Computed values

Compound, Symmetry, Case, Theory, Remark, Result
rhombohedral Mg5S4Te, "R3m, no. 160", -, PBEsol, doubtful, mean electronic relative permittivity 4.573; long-wavelength refractive index (mean over directions) 2.139
tetragonal Ga2GeS, "I-42d, no. 122", -, PBEsol, doubtful, mean electronic relative permittivity 13.55; long-wavelength refractive index (mean over directions) 3.681
cubic TiSrF6, "Fm-3m, no. 225", -, PBEsol, -, mean electronic relative permittivity 2.072; long-wavelength refractive index (mean over directions) 1.440; birefringence (extraordinary less ordinary index) 0.000; lowest optical phonon at the zone centre (negative if imaginary) 20.09 cm⁻¹
orthorhombic AlGa4In2P7, "Imm2, no. 44", +2% uniaxial strain along [100], PBEsol, doubtful, mean electronic relative permittivity 10.61; long-wavelength refractive index (mean over directions) 3.258